Simulation summary

Formula	Symmetry	System	Functional	Electronic density of states near the Fermi level (within about 0.2 eV) [states/eV per atom]
hexagonal CaCdPb	P-62m, hexagonal	(10-10) slab, t_film = 13.3 Å	DFT (PBEsol)	0.393
TaNbCN	Pmm2	(010) surface, 11.0 Å film	DFT (PBEsol)	0.378